Calculated properties

We ran ωB97X-D3(BJ) on gaseous RhBr(CO)4 and found that its dipole moment μ is 3.92 D.

When gaseous Cr(CO)4(PH3) (name: tetracarbonyl(phosphine)chromium) is calculated with ωB97M-V without VV10//ωB97X-D3(BJ), the μ is 4.47 D.

When gaseous RhH(hfac)Cl(CO)2 (hfac: hexafluoroacetylacetonate) is calculated with ωB97X-D3(BJ), the dipole moment μ is 4.83 D.

When gaseous Hf(CH3)2I2 is calculated with ωB97X-D3(BJ), the dipole moment μ is 1.49 D.

We ran ωB97M-V without VV10//ωB97X-D3(BJ) on gaseous PMe2(NiPr2) (name: (diisopropylamino)dimethylphosphine) and found that its μ is 1.35 D.

We ran rev-vdW-DF2 on gaseous Zr(C11H20N3)(iPr-guan)(NMe2)2 (C11H20N3 has SMILES CC(C)(C)n1ccn(C(C)(C)C)c1=[N-]) (from the crystal with space group P212121, 4 formula units per primitive cell, hypothetical packing copied from the Ti analogue) and found that its dipole moment μ is 4.69 D and its mean r(Zr–N) is 2.162 Å.

We ran rev-vdW-DF2 on gaseous CdI2 (derived from the crystal (space group P3m1, 13 formula units per primitive cell)) and found that its dipole moment μ is 0.00 D.

We ran ωB97X-D3(BJ) on gaseous VOCl2I and found that its dipole moment μ is 0.87 D.